First-principles data

Ta1 W2 in Cmcm | HSE06 | theoretical band gap 0.00 eV